First-principles data

Within r2SCAN with a full core hole, an O atom (of a hydroxyl; neighbours In at 2.10 Å (which has 5 O), In at 2.10 Å (6 O); H at 0.990 Å; 0.99 Å from the defect) at interstitial H (charge +1; as a hydroxyl; nearest metals Ga at 2.5 Å, In at 2.7 Å, In at 2.7 Å, In at 2.8 Å and Zn at 3.1 Å) in amorphous InGaZnO4 of low density (5.53 g/cm³) (remark: such values missed their lab check; a learned potential made the glass) is found to have an O K-edge XANES onset shift (same atom, with defect minus without) of 1.14 eV and an O K-edge absorption centroid shift relative to the same atom without the defect of 1.18 eV.